{"compound": "CsFeO2", "space_group": "P42/mnm", "method": "r²SCAN+U", "shear modulus μ [GPa]": 22, "Young's modulus (Y) [GPa]": 58}